Calculated properties

| Formula | Space group | Case | Functional | Remark | Result | experiment |
|---|---|---|---|---|---|---|
| Al2AsGa2PSb2 | C2 | - | r2SCAN meta-GGA | - | frequency of the lowest Γ-point optical mode (negative values denote imaginary frequencies) 78.24 cm^-1 | - |
| CdMgSe2 | P-4m2 | (100) biaxial strain, ε_∥ = +1.5%, ε_⊥ = 0 | r2SCAN meta-GGA | - | frequency of the lowest Γ-point optical mode (negative values denote imaginary frequencies) 42.45 cm^-1; ε_∞ (isotropic average) 5.221; polarization-averaged long-wavelength refractive index 2.285 | - |
| In2AlGaAs2Sb2 | Pm | - | DFT (PBEsol) | - | frequency of the lowest Γ-point optical mode (negative values denote imaginary frequencies) 40.40 cm^-1 | - |
| PtTa4 | R-3m | - | r2SCAN meta-GGA | - | frequency of the lowest Γ-point optical mode (negative values denote imaginary frequencies) 92.20 cm^-1 | - |
| Ba2H2Se | I4/mmm | (100) biaxial strain, ε_∥ = +1%, ε_⊥ = 0 | DFT (PBEsol) | - | frequency of the lowest Γ-point optical mode (negative values denote imaginary frequencies) 70.71 cm^-1 | - |
| tellurium dioxide (TeO2) | Fdd2 | - | r2SCAN meta-GGA | doubtful: it relaxed to a cell whose proportions differ from the given one's by over 8% | frequency of the lowest Γ-point optical mode (negative values denote imaginary frequencies) 143.9 cm^-1 | - |
| BaO6SiTe | P-6c2 | - | r2SCAN meta-GGA | - | frequency of the lowest Γ-point optical mode (negative values denote imaginary frequencies) 60.03 cm^-1; ε_∞ (isotropic average) 3.187; polarization-averaged long-wavelength refractive index 1.785; n_e − n_o -0.092 | - |
| Al4As7In4N | R3m | pressure: 3 GPa | r2SCAN meta-GGA | - | frequency of the lowest Γ-point optical mode (negative values denote imaginary frequencies) 26.46 cm^-1 | - |
| wurtzite ZnTe | P63mc | -0.75% uniaxial strain along [11-20] | DFT (PBEsol) | - | frequency of the lowest Γ-point optical mode (negative values denote imaginary frequencies) 41.33 cm^-1; lattice thermal conductivity (κ_xx + κ_yy + κ_zz)/3 at room temperature 17.71 W m-1 K-1; κ_lat ⊥ c at room temperature 17.57 W m-1 K-1; c-axis κ_lat at room temperature 18.00 W m-1 K-1; average κ_L at room temperature (isotopically pure) 18.38 W m-1 K-1 | unstrained ZnTe (F-43m): thermal conductivity = 0.18 W/(cm K) (300 K, lattice part); unstrained ZnTe (cubic, F-43m): thermal conductivity = 0.18 W/(cm K) (300 K) |
| GeSi4Sn | P3m1 | - | GFN1-xTB (tight binding) | - | frequency of the lowest Γ-point optical mode (negative values denote imaginary frequencies) 28.29 cm^-1 | - |
| IrNb | P4/mmm | - | DFT (PBEsol) | - | frequency of the lowest Γ-point optical mode (negative values denote imaginary frequencies) 151.3 cm^-1 | - |
| CuHg2InSe4 | I-42m | keeping the CuHg2GaSe4 lattice | DFT (PBEsol) | - | frequency of the lowest Γ-point optical mode (negative values denote imaginary frequencies) 23.02 cm^-1 | - |
| Al4Ge2LaNi | R-3m | +1% equibiaxial strain in (0001) | r2SCAN meta-GGA | - | frequency of the lowest Γ-point optical mode (negative values denote imaginary frequencies) 80.95 cm^-1 | - |
| GaInO6Sc2 | P-3m1 | ε_[0001] = -1%, uniaxial | SG4 | - | frequency of the lowest Γ-point optical mode (negative values denote imaginary frequencies) 68.93 cm^-1 | - |
| CsLaTe2 | R3m | - | MACE-MPA-0+D3(BJ) (machine-learned potential) | - | frequency of the lowest Γ-point optical mode (negative values denote imaginary frequencies) 47.33 cm^-1 | - |
| MoRhW6 | Cmmm | - | SevenNet-l3i5 (machine-learned potential) | - | frequency of the lowest Γ-point optical mode (negative values denote imaginary frequencies) 91.48 cm^-1 | - |